Calculated properties

r2SCAN meta-GGA predicts that LaWB₄ (Pbam) has a density of 8.73 g/cm³, an energy above competing phases of 35 meV/atom and a cohesive energy of 6.60 eV/atom.
r2SCAN meta-GGA gives MgPtSi₆ (R3̄) a density of 4.80 g/cm³ and a cohesive energy of 4.59 eV/atom.
r2SCAN meta-GGA gives LiLuF₄ (I4₁/amd) a shear modulus of 32 GPa and a Young's modulus of 86 GPa.
r2SCAN meta-GGA gives Bi₄In₈Ga₄O₂₁ (Cm) a volume of 14.0 Å³ per atom.
r2SCAN meta-GGA gives K₃AgO (Pm3̄m) a density of 2.70 g/cm³, an energy above competing phases of 60 meV/atom and a cohesive energy of 2.29 eV/atom.
r2SCAN meta-GGA gives MgZr₂O₅ (Cmcm) a lattice thermal conductivity in its best direction at 300 K by the Boltzmann equation in r2SCAN of 10.37 W/(m K).
r2SCAN meta-GGA gives Co4Ge3Sb6Se3 (R-3) a magnetic moment of 0.00 μB per atom.
r2SCAN meta-GGA gives Mg₇Si₂B₁₀ (P6̄m2) a magnetic moment of 0.00 μB per atom.
r2SCAN meta-GGA predicts that ZrTiOs₂ (Fm3̄m) has a volume of 16.1 Å³ per atom.
r2SCAN meta-GGA gives the (001) surface of RbPd2P2 (P4/mmm) a work function of 1.69 eV.
r2SCAN meta-GGA gives Lu2O2(SO4) (C2/c) a harmonic heat capacity per volume at 298 K by r2SCAN of 2.57 MJ/(m³·K).
r2SCAN meta-GGA predicts that Cs4Hf3O7(O2) (P21/m) has a volume of 19.6 Å³ per atom.
r2SCAN meta-GGA predicts that Sc₂Os₃Si (P6₃/mmc) has a volume of 16.0 Å³ per atom.
r2SCAN+U gives Ba10HgPtV6O24 (P-6) a magnetic moment of 0.00 μB per atom.
r2SCAN meta-GGA gives TbB₁₂ (Fm3̄m) a shear modulus of 212.8 GPa and a Young's modulus of 485 GPa.
r2SCAN meta-GGA predicts that Sc2PSe (P4/mmm) has a spin polarisation of the current, negative for the minority spin of 0.00 %, a lowest plasma frequency of any direction of 4.79 eV, a highest plasma frequency of any direction of 4.96 eV, a resistivity times mean free path of 14.9 10⁻¹⁶ Ω m², a resistivity times mean free path, along the best axis of 14.8 10⁻¹⁶ Ω m² and a resistivity times mean free path, along the worst axis of 15.0 10⁻¹⁶ Ω m².
r2SCAN meta-GGA gives PtGeS(010) surface (Pca2₁) an ionization energy of 5.85 eV.
DD-r2SCANH with spin-orbit coupling gives La₃BiO₇ (Cmcm) a calculated band gap of 3.49 eV.
r2SCAN+rVV10 predicts that PbPoSe₃ (R3m) (remark: without spin-orbit coupling) has a calculated band gap of 0.00 eV.
r2SCAN meta-GGA gives the (0001) surface of ZnB4N4 (P-3m1) a work function of 4.02 eV.
r2SCAN+rVV10 gives In2Te3S2 (C2/m) a shear modulus of 10 GPa and a Young's modulus of 26 GPa.
r2SCAN+rVV10 predicts that Cs₂Te₂S (P2₁) has a calculated band gap of 1.06 eV.
r2SCAN+D4 predicts that Li7I8 (Cm) has a formation energy of -1.26 eV per atom.
r2SCAN meta-GGA gives BaNb7O9 (P4/mmm) a density of 7.04 g/cm³, an energy above competing phases of -3 meV/atom, a cohesive energy of 6.79 eV/atom and a states at Fermi level of 0.21 per eV per atom.